According to revPBE+D3(BJ), the point defect Hg_In in monoclinic ordered In0.25Ga0.25Al0.5P [Pm] (1 in 4) (remark: doubtful: it includes the strain energy of another functional's geometry) has an energy of substitution of 1.6 eV. At the PET-OMat-S (machine-learned potential) level, the point defect Ge_As (next to 1 Al, 1 As and 2 Ga) in monoclinic ordered Ga0.5Al0.5As [P2/m] (1 in 16) shows an energy of substitution of 0.6 eV. At the revPBE level, In substituting for Zn in CaZn2Sb2 [P-3m1] (1 in 12) (remark: doubtful: it includes the strain energy of another functional's geometry) shows an energy of substitution of 0.7 eV. At the PET-OMat-S (machine-learned potential) level, the point defect Mg_Au (2-fold site) in orthorhombic Au2PbP2 [Cmcm] (1 in 12) shows an energy of substitution of 0.0 eV. According to r²SCAN+D3(BJ), the point defect Bi_La in orthorhombic KLaTi2O6 [Amm2] (1 in 4) (remark: doubtful: the cells may differ in a second way, such as a distortion that only some of them made, so their differences needn't come from the stated change) has an energy of substitution of 7.0 eV. According to r2SCAN, P substituting for C in CSi5 [C2/m] (1 in 6) has an energy of substitution of -1.2 eV. At the rev-vdW-DF2 level, Sb substituting for Ge in W2GeSi3 [P2/m] (1 in 4) (remark: doubtful: it includes the strain energy of another functional's geometry) shows an energy of substitution of 2.0 eV. At the PBEsol level, the point defect Sr_K in orthorhombic K2SbNbO6 [Pmm2] (1 in 8) shows an energy of substitution of -3.0 eV. According to MACE-MPA-0+D3(BJ) (machine-learned potential), the point defect Cl_S (site 2 of 4) in trigonal HfSnS4 [P3m1] (1 in 16) has an energy of substitution of -0.3 eV. At the PBEsol level, the point defect Sn_Sb (next to 3 B and 1 Ga) in rhombohedral GaBSb2 [R3m] (1 in 14) shows an energy of substitution of -0.3 eV. At the PBEsol level, the point defect Si_Sb in trigonal In3As2Sb [P3m1] (1 in 4) shows an energy of substitution of 0.8 eV. According to PBEsol, the point defect Lu_La in rhombohedral RbLaS2 [R-3m] (1 in 7) has an energy of substitution of 0.4 eV.